DFT results

formula & symmetry & system & theory & mean distance from N to 2 O neighbours (for the defect's N) [Å] & net spin moment [μB] \\
\hline
HfZrO4 & Pc & Mg on Hf's site next to N on O's site, polar orthorhombic phase, Hf and Zr in alternate (001) planes, charge +3, at a 3-fold site of O, C1 symmetry & r2SCAN & 1.264 & 0 \\